First-principles data

At the r2SCAN+rVV10 level, an F atom (in a molecule with no bond to the surface; bonded to Cl) of intact adsorbed ClF3 on am-InGaZnO₄ with a surface OH concentration of 6.9 per nm² (surface concentration Γ = 0.86 nm⁻²) (remark: one small patch, and a learned potential made the glass; the surface is metastable, as it has a lower form; at best metastable, as a reacted form is lower) shows a F–Cl bond length of 1.88 angstrom and a z coordinate relative to the highest non-hydrogen atom of the slab without adsorbate of -0.2 angstrom.